First-principles data

Ca2MgS3 (Cc) by GGA-PBEsol => electron effective mass 0.33 m_e
Ni4N (Pm-3m), -1.6% biaxial strain in the (001) plane by LDA => theoretical band gap 0.00 eV
Al5P3As2 (R3m), +2.4% biaxial strain in the (0001) plane, other dimensions held by r²SCAN-L => theoretical band gap 1.75 eV
InGaSSe2 (R3m, #160) by r²SCAN+D3(BJ) => formation energy -0.76 eV/atom
Zr8AgAuGa2 (P422, #89) by HSE => theoretical band gap 0.00 eV
Hf2PtS3Se3 (P3m1, #156) by rVV10 => elastic constant C33 42.49 GPa, elastic constant C44 14.23 GPa, Poisson's ratio (Hill average) 0.232, hole mass (harmonic mean over directions) 0.265 m_e
CsBiSe2 (R3m, #160) by WC => theoretical band gap 0.95 eV
IrZn2Ge (P6_3/mmc, #194) by GGA-PBEsol => density of states within about 0.2 eV of the Fermi level 0.199 states/eV per atom, shear modulus (Hill average) 56.33 GPa, Young's modulus (Hill average) 150.7 GPa, elastic constant C11 277.4 GPa, elastic constant C12 186.4 GPa, elastic constant C13 56.80 GPa